Computed values

Task: estimate the rVV10 result for tetragonal Ca12Al14O33 (C12A7) [I-4].
Answer: E_f -3.23 eV per atom
Measurements on Ca12Al14O33 (I-43d) find a formation enthalpy of -19414 kJ/mol (298 K).